DFT results

r²SCAN+rVV10 run on a free-standing (110) film of 4 cation layers cut from rutile (P42/mnm) GeO2, at +2% biaxial strain, bare (remark: not checked against measurements) finished: in-plane stress along the 2.93 Å cell edge in the bulk crystal at the same strain (tensile positive) = 12.85 GPa, in-plane stress perpendicular to the 2.93 Å cell edge in the bulk crystal at the same strain (tensile positive) = 12.76 GPa, absolute off-diagonal in-plane stress σxy of the equally strained bulk crystal (x ∥ 2.93 Å lattice vector) = 0.00 GPa, σ_surf along the 2.93 Å cell vector (tension-positive convention) = 4.61 N/m, surface stress perpendicular to the 2.93 Å cell edge (tensile positive) = -2.10 N/m, absolute shear surface stress along the 2.93 Å lattice vector = 0.00 N/m